Q: What does r2SCAN+rVV10 shifted to the HSE06 gap give for BrCaH (#63)?
A: The long-wavelength index of refraction is 1.85, the electronic part of the relative permittivity (εel) is 3.42, the optical constant n at 589 nm is 1.89, the optical birefringence (λ → ∞) is 0.035, the birefringence Δn at 589 nm is 0.033 and the V-number is 30.

Q: What does r²SCAN give for BaNi9Sc2 (#166)?
A: The Ba magnetic moment is -0.03 μ_B and the Sc magnetic moment is -0.10 μ_B.

Task: estimate the HSE06 result for C4I8OY9 (#59).
Answer: calculated E_gap 0.00 eV

Task: estimate the r2SCAN+U result for Ba2InMoO6 (#166).
Answer: electron effective mass in the ab plane 7.0 m_0 and electron effective mass along the c axis 11 m_0

Q: What does r²SCAN give for NiGeP (P21/c)?
A: The density of states at the Fermi energy is 0.13 per eV per atom.

Q: What does r2SCAN with spin–orbit coupling give for Ta3Br7 (Cmce)?
A: The SOC-induced valence-band spin splitting is 0.00 meV, the valence-band spin-splitting coefficient α is 0.00 eV Å, the conduction-band spin splitting Δc is 0.00 meV and the spin-splitting strength α in the conduction band is 0.00 eV Å.

Q: What does r²SCAN give for Co3PdSb12 (R-3) (remark: metallic, and in good metals electrons carry most of the heat)?
A: The B/G is 1.62, the speed of sound (longitudinal) is 4.59 km s⁻¹, the shear wave velocity is 2.67 km s⁻¹, the average speed of sound is 2.96 km s⁻¹, the Debye temperature (ΘD) is 306 K and the minimum lattice contribution to the thermal conductivity is 0.66 W m-1 K-1.

Q: What does r²SCAN give for AuSrZn11 (#12)?
A: The cell volume per atom is 16.3 Å3/atom.